DFT results

B27 HfB
functional: PBEsol
magnetic moment: 0.00 μB per atom

Be2MgSe3 (space group Cc, no. 9)
functional: Boltzmann equation in r2SCAN
share of the lattice thermal conductivity that is tunnelling between modes at 300 K by the Boltzmann equation in r2SCAN: 0.98 %
ratio of the best direction's lattice thermal conductivity to the worst's at 300 K by the Boltzmann equation in r2SCAN: 1.06
lattice thermal conductivity in r2SCAN at 300 K in the worst direction: 19.0 W/(m K)
mean width of the phonons, as a share of their frequency, at 300 K by the Boltzmann equation in r2SCAN: 0.60 %
mean lattice thermal conductivity at 300 K by the Boltzmann equation in r2SCAN: 19.42 W/(m K)

NaSi2P3 (space group Cmc2_1, no. 36)
functional: r2SCAN+rVV10
magnetic moment: 0.00 μB per atom

Ta2Se9 (space group P-1, no. 2)
functional: strained cells' stresses (r2SCAN+rVV10)
longitudinal modulus, as AMSET was given it: 39 GPa

Al2Ni6Gd3 (space group Im-3m, no. 229)
functional: r2SCAN
shear modulus: 54 GPa
Young's modulus: 138 GPa

Y4BiSe2 (space group Cmcm)
functional: r2SCAN
density: 6.30 g/cm³
energy above competing phases: 20 meV/atom
cohesive energy: 4.86 eV/atom
states at Fermi level: 0.45 per eV per atom

SnZrTe (space group P4/nmm, no. 129)
functional: r2SCAN, from the Fermi surface
mean plasma frequency: 2.19 eV

NbS3-HP(10-1) surface (space group P2_1/m, no. 11)
functional: r2SCAN+rVV10
work function: 5.09 eV

Tb2S3 (space group Pnma)
functional: HSE06+D3
density: 6.63 g/cm³
energy above competing phases: -65 meV/atom
measured: density 6.35 g/cm³ (type A, calculated (X-ray) density)

Sc3SbTe3 (space group I4132)
functional: r2SCAN
formation energy: -1.34 eV per atom

BiTi5 (space group P-62m, no. 189)
functional: r2SCAN+rVV10
density: 6.82 g/cm³
energy above competing phases: 108 meV/atom
cohesive energy: 4.54 eV/atom
states at Fermi level: 0.98 per eV per atom

Sn2Nb (space group P6_222, no. 180)
functional: r2SCAN with the coupling to phonons
Sommerfeld coefficient γ in r2SCAN: 10.34 mJ/(mol K²)

Y12Cu5Bi (space group Immm)
functional: r2SCAN
computed band gap: 0.00 eV

V3Mn3Si2 (space group R3m), (11-20) surface
functional: r2SCAN
surface energy: 2.20 J/m²

seligmannite CuPbAsS3
functional: an optimally tuned hybrid (PBE-based, with a spin-orbit correction)
computed excess of the least direct gap over the band gap, by the optimally tuned hybrid: 0.03 eV

LiRbTe (space group P4/nmm, no. 129)
functional: phonons at Γ and the response to a field (r2SCAN+rVV10)
static permittivity, as AMSET was given it: 7.6
polar phonon's effective energy: 20 meV

In3Cu2Y3 (space group P-62m, no. 189)
functional: r2SCAN
volume: 22.9 Å³ per atom

Sn2ZnHgAs4 (space group I-4, no. 82)
functional: HSE06+D3
magnetic moment: 0.00 μB per atom

Gd3AlO (space group Pm-3m)
functional: r2SCAN
bulk modulus: 85 GPa

Co2CaF6 (space group P-31m, no. 162)
functional: r2SCAN+U
bulk modulus: 83 GPa

Ni3Pr4C5 (space group C2/m, no. 12)
functional: r2SCAN, from the optical spectrum
plasma energy of the free electrons: 2.12 eV

IrY2O6(10-2) surface (space group P2_1/c, no. 14)
functional: r2SCAN
surface energy: 0.75 J/m²

In4Rh2Zr5 (space group Pbam, no. 55)
functional: r2SCAN
formation energy: -0.65 eV per atom

TeS2 (space group R-3m, no. 166)
functional: r2SCAN+rVV10
density: 4.25 g/cm³
energy above competing phases: 89 meV/atom
cohesive energy: 2.80 eV/atom

Hf3O3N2 (space group Cmcm, no. 63)
functional: HSE06+D3
magnetic moment: 0.00 μB per atom

Ga2TeS2 (space group I41md), temperature: 300, mass of: Ga, mass: 114.8
functional: Boltzmann equation in r2SCAN+rVV10, with Ga's mass set to 114.8
mean lattice thermal conductivity at 300 K by the Boltzmann equation in r2SCAN, with one element's mass changed: 4.29 W/(m K)
lattice thermal conductivity in its best direction at 300 K by the Boltzmann equation in r2SCAN, with one element's mass changed: 4.38 W/(m K)
lattice thermal conductivity in its worst direction at 300 K by the Boltzmann equation in r2SCAN, with one element's mass changed: 4.24 W/(m K)
ratio of the best direction's lattice thermal conductivity to the worst's at 300 K by the Boltzmann equation in r2SCAN, with one element's mass changed: 1.03
mean lattice thermal conductivity with one isotope of each element at 300 K by the Boltzmann equation in r2SCAN, with one element's mass changed: 4.38 W/(m K)
mean width of the phonons, as a share of their frequency, at 300 K by the Boltzmann equation in r2SCAN, with one element's mass changed: 1.09 %

GaNiY2Ge5 (space group Amm2, no. 38)
functional: isotropic Eliashberg theory in r2SCAN
superconducting temperature by isotropic Eliashberg theory: 2.3 K

Cu2InAlO4 (space group P-3m1)
functional: PBEsol, with HSE06's band energies
weighted hole mobility, the mobility times the density-of-states mass to the power 3/2: 360 cm²/(V s)
hole mobility in the basal plane, where the crystal is tetragonal, trigonal or hexagonal: 17 cm²/(V s)

Bi3Sn9Ba4 (space group P6_3/mmc, no. 194)
functional: r2SCAN+rVV10
bulk modulus: 37 GPa

Mn2Fe3Ge (space group I41/amd)
functional: r2SCAN, for the best-conducting or the mean polarisation
remark: above a zero of ε1 at 3.67 eV that is too damped to count
energy of the lowest plasmon for the best-conducting or the mean polarisation: 17.85 eV

wurtzite-derived Mg2PN3
functional: r2SCAN
lattice thermal conductivity in its best direction at 300 K by the Boltzmann equation in r2SCAN: 31.35 W/(m K)

trirutile WCr2O6
functional: HSE06, on the structure from r2SCAN, of the electrons alone, at long wavelengths
refractive index: 2.378
birefringence: 0.135